Simulation summary

Crystal  Symmetry  Case  Functional  Remark  Result
Si(001)–Si4O5N2 interface  -  O atom (bonded to 2 Si at 1.61 to 1.62 Å with an angle of 163°; 2.7 Å from the defect's centre; 0.6 Å into the amorphous Si4O5N2 from the interface) at a regular Si-Si bond with added O (charge 0; 0.9 Å into the Si from the interface) in a stack  hybrid DFT (HSE06)  one small model of the interface  net charge on O from ground-state IAO population analysis -0.91 e
gaseous Co(tmeda)  -  name: (tetramethylethylenediamine)cobalt  binary-encounter-Bethe (BEB) theory on G0W0 levels//ωB97X-D3(BJ)  not checked against measurements; a ground state's spin is unsure  total electron-impact ionization cross section at 50 eV 28.5 Å²; total electron-impact ionization cross section at 70 eV 29.8 Å²; total electron-impact ionization cross section at 100 eV 29.1 Å²; total electron-impact ionization cross section at 200 eV 23.6 Å²; total electron-impact ionization cross section at 500 eV 14.4 Å²; total electron-impact ionization cross section at 1000 eV 8.91 Å²
monoclinic zirconia  #14  H interstitial adjacent to substitutional Nb on the Zr site, charge +1, spin 1/2, about C1 symmetry, nucleus: Zr with 7 O at 2.05 to 2.28 Å, 3.43 Å from the atom with the most spin  DD-PBE0 on HSE06 geometries  not checked against measurements  C_Q(⁹¹Zr) -24.8 MHz
amorphous In-Ga-Zn oxide (In:Ga:Zn = 4:1:1)  -  hydroxyl's O at interstitial H (charge +1)  HSE06 on r2SCAN geometries  such values missed their lab check; a learned potential made the glass; some sites aren't minima in HSE06; some sites include a lasting rearrangement of the glass  ¹⁷O NMR quadrupolar coupling magnitude abs(C_Q), averaged over the 6 sites with 2 O–In and 1 O–Zn bonds each 4.43 MHz; mean ¹⁷O abs(C_Q), 11 sites bonded to 3 In 5.23 MHz
tantalum nitride  #225  -  PBEsol on rescaled r2SCAN geometries  not checked against measurements  ballistic conductance per cross-sectional area of the bulk crystal for [111] transport at 300 K 1.71 ×10¹⁵ S/m²
an In dangling bond (backed by two As and one O) near the interface of Al2O3 on In-terminated InAs(001)  -  0.7 Å into the InAs from interface 2, the lower cation-terminated (001) face of InAs against Al2O3, total charge +1, reaction: In-H + H in a bond of the channel → bare In + H2  hybrid DFT (HSE06)  one path at one site in one model; not checked against measurements  reactant-state energy relative to the separated neutral dangling bond, H2 gas molecule and hole at the top of the InAs valence band 0.18 eV; transition state (TS) energy with the zero set at the non-interacting neutral dangling bond, gas-phase H2 and InAs valence-band-edge hole 0.86 eV; E_FS relative to isolated DB⁰ + H2(g) + h⁺ at the InAs VBM -0.63 eV
monoclinic gallium oxide  -  interstitial O adjacent to substitutional Si on the Ga site, charge +1, at a 4-fold site of Ga and a 3-fold site of O, Cs symmetry, atom: the defect's O, with 1 O and 1 Si as neighbours  DFT (r2SCAN)  -  largest eigenvalue of the on-site force-constant matrix (all other atoms held fixed) 36.6 eV/Å²; middle eigenvalue of the on-site force-constant matrix with all other atoms held fixed 27.2 eV/Å²; lowest eigenvalue of the single-atom Hessian (all other atoms frozen) 3.76 eV/Å²
am-In2O3  -  O atom (bonded to 3 In at 2.07 to 2.11 Å) (the higher in coupling of 2 such), quenched sample no. 7, free of defects  DFT (r2SCAN)  such values missed their lab check; a learned potential made the glass  NQCC C_Q for ¹⁷O 4.79 MHz; asymmetry η_Q of the quadrupole coupling tensor 0.41
short-circuited Ru(0001)/Hf0.5Zr0.5O2(111)/Ru(0001) capacitor with a polar Pca2_1 film  -  6 cation planes thick, ordered alloy, hcp Ru strained to fit the film, abrupt single-domain model, polarization counted from cubic fluorite, with Ta in place of the metal of the electrode's first plane at its top interface, at the top electrode  LDA on r2SCAN+rVV10 geometries  the same calculation in r2SCAN+rVV10 missed its lab check; an electrode reconstructed; includes any change in the interface's bonding  n-type SBH difference between polarization states (away from minus toward the electrode) 0.03 eV
β-Si3N4  P63/m  Bi on Si's site, charge -1, Bi relaxed off the site, like an interstitial beside a vacancy, no free-carrier scattering, 1e20 defects/cm³, averaged over directions  HSE06 (partly with r2SCAN force constants) + T-matrix and Boltzmann transport  the same calculation in r2SCAN missed its lab check on dopants that give free carriers; the defect's scattering is probably a little low; this method makes the pure crystal's conductivity far too high  increase in thermal resistivity at 300 K 15 m K/kW
HNMe2 adsorbed on GaAs(100)-(2×2), ending in As dimers with one H each  -  coverage 0.78 per nm², intact  r2SCAN+rVV10  not checked against measurements  adsorption energy (negative if bound) -0.54 eV
ZnTe  F-43m  Ge on Zn's site, net spin 0 μB at charge +2 and 1 μB at charge +1  DD-r2SCAN  such values missed their lab check  emission linewidth at 0 K for electron capture by the +2 charge state 0.18 eV; emission linewidth at 0 K for hole capture by the +1 charge state 0.16 eV
clean Cu(100) surface  -  surface Cu atom (bonded to 8 Cu, and to Cl and Zr of the adsorbate; 0.1 Å above the adsorbate-free surface's top heavy atom; one of 4 alike) beside intact adsorbed ZrCl4, surface coverage 0.99 nm⁻²  RPBE ΔSCF on r2SCAN+rVV10 geometries  its lab check passed, but had no case like this  Cu 2p3/2 binding energy (referenced to the Fermi level, calibrated to one measured line) 932.51 eV; Cu 2p3/2 relative binding energy (substrate line set to zero) -0.30 eV
InAs (space group F-43m) doped with Hg to 1.1×10²¹ cm⁻³ (6.25% substitution of In)  -  non-SOC calculation, ordered array of charge-neutral dopants, undoped r2SCAN+rVV10 cell parameters  DFT (r2SCAN)  not checked against measurements  doped-to-undoped band velocity ratio at the Fermi surface, corrected for supercell band folding 1.01; unfolded spectral weight at the Fermi level 79 %; mercury admixture in the band at the Fermi energy 6.7 %; contribution of the replaced host atom to the band at the Fermi surface before doping 1.7 %
non-crystalline In–Ga–Zn oxide with [In]:[Ga]:[Zn] = 10:1:1  -  In atom (bonded to 5 O; 2.70 Å from the defect) at an O vacancy (charge +2; the missing O was bonded to 4 In; nearest metals In at 2.1 Å, In at 2.2 Å, In at 2.5 Å, In at 2.7 Å and In at 3.0 Å)  LAK on r2SCAN geometries  such values missed their lab check, which had only other elements; a learned potential made the glass; includes a lasting rearrangement of the glass  ¹¹⁵In quadrupole coupling C_Q (eQV_zz/h) 155 MHz
gaseous SiCl2(OH)  -  name: dichloro(hydroxo)silicon  G0W0@ωB97X-D3(BJ)//ωB97X-D3(BJ)  not checked against measurements  negative of the energy of occupied level 13 relative to vacuum, counted from the highest, degenerate levels grouped 19.5 eV; negative of the energy of occupied level 14 relative to vacuum, counted from the highest, degenerate levels grouped 25.4 eV; negative of the energy of occupied level 15 relative to vacuum, counted from the highest, degenerate levels grouped 26.0 eV; negative of the energy of occupied level 16 relative to vacuum, counted from the highest, degenerate levels grouped 32.3 eV
theta-alumina  -  O vacancy adjacent to substitutional N on the O site, charge 0, spin 1/2, on the O site with 3 Al at a mean 1.83 Å and the O site with 4 Al at a mean 1.93 Å, about Cs symmetry, nucleus: Al with 4 O at 1.87 to 1.95 Å and 1 N at 1.89 Å, 3.43 Å from the atom with the most spin, mean of 2 alike  PBEsol on HSE06 geometries  this charge is never the stable one  ²⁷Al C_Q -12.4 MHz; ∫(ρ↑ − ρ↓) dV over the atom's Voronoi cell 0.089 electrons
antimony-doped 2H-MoS2 (P63/mmc) at a doping level of 3.7×10²⁰ atoms/cm³ (1% S-site substitution)  -  bulk layered structure, periodically repeated neutral impurities, r2SCAN+rVV10 lattice of the pure host, spin-orbit coupling not included  r2SCAN on r2SCAN+rVV10 geometries  not checked against measurements  doped-to-undoped band velocity ratio at the Fermi surface, corrected for supercell band folding 0.92; unfolded spectral weight at the Fermi level 89 %; antimony admixture in the band at the Fermi energy 3.3 %; contribution of the replaced host atom to the band at the Fermi surface before doping 0.3 %
gallium nitride  -  interstitial N adjacent to substitutional Sc on the Ga site, charge +1, spin 1, about Cs symmetry, nucleus: Ga with 4 N at 1.90 to 1.98 Å, 2.71 Å from the atom with the most spin, mean of 2 alike  DD-PBE0 on HSE06 geometries  the isotropic part lacks core polarization  A_iso(⁶⁹Ga) 57.1 MHz; anisotropic part (A∥ − a_iso)/2 of the ⁶⁹Ga hyperfine interaction 11.9 MHz
hydrolysis of the Si-Si bond in SiF3-SiH2SiH3 (a cluster model of silicon) in aqueous solution  -  associative mechanism, in pure water, 3 extra water molecules treated explicitly  PBE0-D3(BJ)/SMD//B3LYP-D4  this method missed its lab check; the change with temperature is unreliable  log₁₀(k_TST/s⁻¹) per bond (pure H₂O, 80 °C) -0.8; log₁₀(k_TST/s⁻¹) per bond (pure H₂O, 160 °C) 0.2
the aqueous oxidation of the Si-Si bond of SiF2-Si on an edge of a ten-atom cage cut from silicon and capped with H, as on a (100) face (a cluster model of silicon) by H2SO5  -  3 further explicit waters, etchant at 1 mol/L, its parts already together, multistep oxidation  ωB97M-V/SMD//B3LYP-D4  this method missed its lab check  electronic energy of the pre-reaction complex with respect to the separated reactants -26.5 kJ mol⁻¹; relative electronic energy of TS1 (Si–O formation and H transfer, separated reactants set to zero) 12.5 kJ mol⁻¹; electronic energy of the adduct intermediate relative to the separated reactants -4.7 kJ mol⁻¹; TS2 electronic energy relative to the reactant asymptote, concerted Si-O formation, Si-Si and O-O cleavage with H transfer 19.2 kJ mol⁻¹; electronic energy of the exit-channel complex relative to the separated-reactant asymptote -564.0 kJ mol⁻¹
monoclinic hafnium oxide  #14  substitutional Zr on the Hf site adjacent to substitutional Ca on the Hf site, charge -1, spin 1/2, about C1 symmetry, nucleus: Hf with 7 O at 2.04 to 2.24 Å, 3.2 Å from the atom with the most spin  DD-PBE0 on HSE06 geometries  this charge is never the stable one  ∫(ρ↑ − ρ↓) dV over the atom's Voronoi cell -0.003 electrons
aluminum nitride  -  substitutional Ti on the Al site adjacent to substitutional Be on the Al site, charge +1, spin 1/2, about Cs symmetry, nucleus: Ti with 4 N at 1.91 Å, part of the defect, 5.0 Å from the atom with the most spin  hybrid DFT (HSE06)  not checked against measurements  ⁴⁷Ti quadrupolar coupling constant 12.3 MHz; asymmetry of the EFG tensor 0.00
diffusion of the pair of substitutional As and a vacancy on Si sites in bulk C11b MoSi2  -  -  DFT (PBEsol)  not checked against measurements  migration energy 0.91 eV